r²SCAN+rVV10 run on OH-terminated α-cristobalite SiO2(101) with 4.9 OH nm⁻² as single silanols, reaction O-Ta(NMe2)4* + H2O2 → O-Ta(NMe2)3(OOH)* + HNMe2 (co-reactant's ligand exchange; following O-H* + Ta(NMe2)5 → O-Ta(NMe2)4* + HNMe2; the grafted Ta is bonded to one O of the surface), cell area 1.63 nm² finished: saddle-point distance R(H···N) of the bond formed in the reaction = 1.65 Å, saddle-point distance R(Ta···O) of the bond formed in the reaction = 2.48 Å, TS bond length of the scissile O-H bond = 1.03 Å, TS bond length of the scissile Ta-N bond = 2.13 Å